Crystal; Symmetry; System; Functional; Heat of solution of Cu on Al's site [eV]; Heat of solution of Cu on Al's site at saturation [eV]; Change of volume by one atom of Cu on Al's site [Å³]
niobium aluminum carbide (Nb3AlC2); P63/mmc, no. 194; Cu at infinite dilution; DFT (PBEsol); 0.64; 0.88; -0.5